reaction Al(CH3CH(CH2)CH3)3Cl* + CoCl* → Al(CH3CH(CH2)CH3)2Cl* + Co(CH3CH(CH2)CH3)Cl* on Al/Co-terminated CoAl(110) by harmonic transition-state theory on optB88-vdW//rev-vdW-DF2 (remark: the same calculation in rev-vdW-DF2 missed its lab check on barriers; the program warned about an electronic state; further bonds break past the saddle) -> 200 °C forward rate constant per site at unit coverages, log10(k/s⁻¹) 2.0, 300 °C forward rate constant per site at unit coverages, log10(k/s⁻¹) 3.8, 400 °C forward rate constant per site at unit coverages, log10(k/s⁻¹) 5.1, log10 of the backward rate constant in site⁻¹ s⁻¹ at 300 °C and unit coverages 0.5
o-HfO2 (Pca21), In_i migration, path: the lowest for long-range travel along one line, charge +3 by HSE (remark: depends on the cell's size; not checked against measurements) -> lowest eigenvalue of the saddle-point elastic dipole tensor relative to the orientation-averaged ground state (positive for lattice expansion) -16.7 eV, intermediate principal value of the saddle-point elastic dipole tensor relative to the orientation-averaged ground state (positive = expansive) -1.0 eV, largest principal value of the saddle-point elastic dipole tensor relative to the orientationally averaged ground-state dipole tensor (positive for lattice expansion) 21.0 eV
silylated SiO2 (α-cristobalite, (101) face) with 2.4 –OSi(CH₃)₃ and 2.4 residual OH per nm², O atom (in N2O; bonded to N, and to Si of the surface) of reacted N2O (turned into CH3N2O (with CH3 from the slab, on Si)), θ = 0.61 nm⁻² by r2SCAN ΔSCF on r2SCAN+rVV10 geometries (remark: its lab check passed, but had no case like this; one of several forms of this termination; other products may be lower) -> O 1s XPS binding energy referred to the vacuum level of the surface before adsorption and calibrated to a single measured peak 537.43 eV, O 1s relative binding energy (substrate line set to zero) 0.16 eV, initial-state term of ΔE_B(O 1s) relative to the substrate line 0.61 eV, core-hole screening contribution to the O 1s BE shift relative to the substrate signal -0.45 eV
Pca2₁ Hf0.5Zr0.5O2 with 6.25% Sc on cation sites, compensated by vacancies on 1.56% of O sites, film constrained in plane to the (111) net of the polar phase, biaxially strained by 0%, own lowest-energy orientation, alloy modeled by one Hf15Zr15Sc2O63 SQS by r2SCAN+rVV10 -> O effective coordination number 3.4, mean O bond length 2.135 Å
chlorine-covered germanium (001) 2×1 surface, reaction H2(g) + Cl* → H* + HCl(g) (exchange with a surface group; the two bonds swap partners) at a surface Sn atom next to Ge, periodic surface cell, 2.56 nm² by ωB97M-V//r2SCAN+rVV10 with a CCSD(T) cluster correction (remark: not checked against measurements) -> E_ads before reaction (negative = bound) -0.05 eV, energy of the separated products relative to the separated reactants 0.61 eV, ΔE_rxn from the separated reactants to the adsorbed products, prior to desorption 0.43 eV, desorption energy of the gaseous product 0.18 eV
Au (Fm-3m), phosphorus interstitial by RPBE (remark: not checked against measurements; may not be converged with the cell's size) -> defect formation energy relative to the lowest-energy P site 0.60 eV
gaseous MnI(CO)2, name: dicarbonyliodomanganese by binary-encounter-Bethe (BEB) theory on Hartree-Fock orbitals with an ωB97M-V threshold (remark: not checked against measurements; Hartree-Fock's electronic state may differ from DFT's) -> total electron-impact ionization cross section at 8 eV 0.0604 Å², total electron-impact ionization cross section at 10 eV 0.439 Å², total electron-impact ionization cross section at 12 eV 1.69 Å², total electron-impact ionization cross section at 15 eV 3.50 Å², total electron-impact ionization cross section at 20 eV 5.94 Å², total electron-impact ionization cross section at 30 eV 9.67 Å²
H-covered Si(001)-(2×1) with unrebonded SB step edges, apart from the reacting sites, reaction Ge2H6(g) → Ge2H5* + H* (dissociative adsorption) at two neighbouring atoms of a step's edge (bare Si and bare Si), periodic surface cell, 4.73 nm² by HSE06-D3(BJ)//r2SCAN+rVV10 (remark: not checked against measurements) -> E_ads before reaction (negative = bound) -0.57 eV, energy of the product relative to the separated reactants -2.85 eV
polar orthorhombic (Pca21) HfO2 with Gd on 6.25% of the cation sites and compensating vacancies on 1.56% of the O sites, (001) film at 0% biaxial strain, one quasi-random Hf30Gd2O63 cell, single domain, axis 1 the long one and 3 along the polarization as counted from fluorite by r²SCAN (remark: not checked against measurements) -> effective piezoelectric coefficient d33,f of a clamped film along the film normal -3.32 pm/V
C (Fd-3m), Mg on C's site, in its lowest form at each charge by HSE -> (−1/−2) double acceptor level above the valence band 2.96 eV, linear pressure coefficient of ε(-1/-2) − E_VBM 2 meV/GPa, linear pressure coefficient of E_CBM − ε(-1/-2) 3 meV/GPa
the Σ21 (541)[-111] symmetric tilt grain boundary in CsCl-type RuAl by GGA-PBEsol (remark: not checked against measurements) -> work of separation 3.83 J/m^2
the gas-phase dissociative ionization e⁻ + SiMe(OSiH3) → SiMe⁺ + SiH3O + 2 e⁻ by ωB97M-V//ωB97X-D3(BJ) (remark: not checked against measurements) -> reaction threshold energy from thermochemistry at 0 K 12.21 eV